First-principles data

[r2SCAN + SOC] KRhF4 (C2/c): magnitude of the valence-band spin splitting = 0.00 meV, linear spin-splitting coefficient for holes = 0.00 eV Å, spin splitting of the conduction band = 0.00 meV, conduction-band spin-splitting coefficient α = 0.00 eV Å
[r2SCAN + SOC] AgPd2F11 (Ibam): magnitude of the valence-band spin splitting = 0.00 meV, linear spin-splitting coefficient for holes = 0.00 eV Å, spin splitting of the conduction band = 0.00 meV, conduction-band spin-splitting coefficient α = 0.00 eV Å
[r2SCAN + SOC] LaAcNb2O8 (I-4): magnitude of the valence-band spin splitting = 100 meV, spin splitting of the conduction band = 0.00 meV
[r2SCAN + SOC] C16H17NO4 (P21): magnitude of the valence-band spin splitting = 0.00 meV, spin splitting of the conduction band = 0.00 meV
[r2SCAN + SOC] Fr2NaAlF6 (R-3m): magnitude of the valence-band spin splitting = 0.00 meV, linear spin-splitting coefficient for holes = 0.00 eV Å, spin splitting of the conduction band = 0.00 meV, conduction-band spin-splitting coefficient α = 0.00 eV Å
[r2SCAN + SOC] C18H6Br2N2O2 (P2_1/c): magnitude of the valence-band spin splitting = 0.00 meV, linear spin-splitting coefficient for holes = 0.00 eV Å, spin splitting of the conduction band = 0.00 meV, conduction-band spin-splitting coefficient α = 0.00 eV Å
[r2SCAN + SOC] K2PtTe2 (Immm): magnitude of the valence-band spin splitting = 0.00 meV, linear spin-splitting coefficient for holes = 0.00 eV Å, spin splitting of the conduction band = 0.00 meV, conduction-band spin-splitting coefficient α = 0.00 eV Å
[r2SCAN + SOC] ZnHfO3 (R-3c): magnitude of the valence-band spin splitting = 0.00 meV, linear spin-splitting coefficient for holes = 0.00 eV Å, spin splitting of the conduction band = 0.00 meV, conduction-band spin-splitting coefficient α = 0.00 eV Å
[r2SCAN + SOC] C4H5CuN2S3 (P2_1/c): magnitude of the valence-band spin splitting = 0.00 meV, linear spin-splitting coefficient for holes = 0.00 eV Å, spin splitting of the conduction band = 0.00 meV, conduction-band spin-splitting coefficient α = 0.00 eV Å
[r2SCAN + SOC] C4H26B14N4O26 (P-1): magnitude of the valence-band spin splitting = 0.00 meV, linear spin-splitting coefficient for holes = 0.00 eV Å, spin splitting of the conduction band = 0.00 meV, conduction-band spin-splitting coefficient α = 0.00 eV Å
[r2SCAN + SOC] Li2CaThTe4 (P2/m): magnitude of the valence-band spin splitting = 0.00 meV, linear spin-splitting coefficient for holes = 0.00 eV Å, spin splitting of the conduction band = 0.00 meV, conduction-band spin-splitting coefficient α = 0.00 eV Å
[r2SCAN + SOC] CaSi (P2_12_12_1): magnitude of the valence-band spin splitting = 2 meV, spin splitting of the conduction band = 1 meV
[r2SCAN + SOC] Rb2NaI3 (Immm): magnitude of the valence-band spin splitting = 0.00 meV, linear spin-splitting coefficient for holes = 0.00 eV Å, spin splitting of the conduction band = 0.00 meV, conduction-band spin-splitting coefficient α = 0.00 eV Å
[r2SCAN + SOC] Ca3C3Br2 (Cmcm): magnitude of the valence-band spin splitting = 0.00 meV, linear spin-splitting coefficient for holes = 0.00 eV Å, spin splitting of the conduction band = 0.00 meV, conduction-band spin-splitting coefficient α = 0.00 eV Å
[r2SCAN + SOC] Na3GaSe3 (P2_1/c): magnitude of the valence-band spin splitting = 0.00 meV, linear spin-splitting coefficient for holes = 0.00 eV Å, spin splitting of the conduction band = 0.00 meV, conduction-band spin-splitting coefficient α = 0.00 eV Å
[r2SCAN + SOC] RbZnBrCl2 (P2_1/m): magnitude of the valence-band spin splitting = 0.00 meV, linear spin-splitting coefficient for holes = 0.00 eV Å, spin splitting of the conduction band = 0.00 meV, conduction-band spin-splitting coefficient α = 0.00 eV Å
[r2SCAN + SOC] Cs4B2O5 (Cm): magnitude of the valence-band spin splitting = 0.00 meV, spin splitting of the conduction band = 0.00 meV
[r2SCAN + SOC] Bi2MgSnO6 (R3): magnitude of the valence-band spin splitting = 8 meV, spin splitting of the conduction band = 210 meV, conduction-band spin-splitting coefficient α = 0.84 eV Å
[r2SCAN + SOC] Tl2ThSnTe4 (P2/m): magnitude of the valence-band spin splitting = 0.00 meV, linear spin-splitting coefficient for holes = 0.00 eV Å, spin splitting of the conduction band = 0.00 meV, conduction-band spin-splitting coefficient α = 0.00 eV Å
[r2SCAN + SOC] Cs3B6H12Se4Br (P6_3mc): magnitude of the valence-band spin splitting = 0.00 meV, spin splitting of the conduction band = 4 meV
[r2SCAN + SOC] Na4Cd3(CO3)4(OH)2 (P2_1/c): magnitude of the valence-band spin splitting = 0.00 meV, linear spin-splitting coefficient for holes = 0.00 eV Å, spin splitting of the conduction band = 0.00 meV, conduction-band spin-splitting coefficient α = 0.00 eV Å
[r2SCAN + SOC] rhombohedral Ca3SiO5: magnitude of the valence-band spin splitting = 0.00 meV, spin splitting of the conduction band = 0.00 meV
[r2SCAN + SOC] NH4PbI3 (Pnma): magnitude of the valence-band spin splitting = 0.00 meV, linear spin-splitting coefficient for holes = 0.00 eV Å, spin splitting of the conduction band = 0.00 meV, conduction-band spin-splitting coefficient α = 0.00 eV Å
[r2SCAN + SOC] LiBaYO3 (Cmcm): magnitude of the valence-band spin splitting = 0.00 meV, linear spin-splitting coefficient for holes = 0.00 eV Å, spin splitting of the conduction band = 0.00 meV, conduction-band spin-splitting coefficient α = 0.00 eV Å
[r2SCAN + SOC] Li5RhO4 (P2/m): magnitude of the valence-band spin splitting = 0.00 meV, linear spin-splitting coefficient for holes = 0.00 eV Å, spin splitting of the conduction band = 0.00 meV, conduction-band spin-splitting coefficient α = 0.00 eV Å
[r2SCAN + SOC] La2YIn3Te6 (C2/m): magnitude of the valence-band spin splitting = 0.00 meV, linear spin-splitting coefficient for holes = 0.00 eV Å, spin splitting of the conduction band = 0.00 meV, conduction-band spin-splitting coefficient α = 0.00 eV Å
[r2SCAN + SOC] omeiite (OsAs2): magnitude of the valence-band spin splitting = 0.00 meV, linear spin-splitting coefficient for holes = 0.00 eV Å, spin splitting of the conduction band = 0.00 meV, conduction-band spin-splitting coefficient α = 0.00 eV Å
[r2SCAN + SOC] CsLiPb2Br6 (R3): magnitude of the valence-band spin splitting = 20 meV, linear spin-splitting coefficient for holes = 0.30 eV Å, spin splitting of the conduction band = 500 meV, conduction-band spin-splitting coefficient α = 2.1 eV Å
[r2SCAN + SOC] Na2ZnSiO4 (Pna2_1): magnitude of the valence-band spin splitting = 5 meV, spin splitting of the conduction band = 0.00 meV
[r2SCAN + SOC] K2C5O9N8 (P-1): magnitude of the valence-band spin splitting = 0.00 meV, linear spin-splitting coefficient for holes = 0.00 eV Å, spin splitting of the conduction band = 0.00 meV, conduction-band spin-splitting coefficient α = 0.00 eV Å
[r2SCAN + SOC] KZr(HPO4)(PO4) (P2/c): magnitude of the valence-band spin splitting = 0.00 meV, linear spin-splitting coefficient for holes = 0.00 eV Å, spin splitting of the conduction band = 0.00 meV, conduction-band spin-splitting coefficient α = 0.00 eV Å
[r2SCAN + SOC] Sn2(OH)2Cl6·5H2O (C2/c): magnitude of the valence-band spin splitting = 0.00 meV, linear spin-splitting coefficient for holes = 0.00 eV Å, spin splitting of the conduction band = 0.00 meV, conduction-band spin-splitting coefficient α = 0.00 eV Å